Computed values

the reaction CHC* → C2* + H* on Ru(0001) precovered with 11.8 F per nm², 1.02 nm² cell / rev-vdW-DF2 (remark: this method missed its lab check on clean surfaces' barriers; the layer rearranges into a higher form than its reference, and a lower one may exist) / reverse reaction barrier with respect to separately adsorbed products: 0.60 eV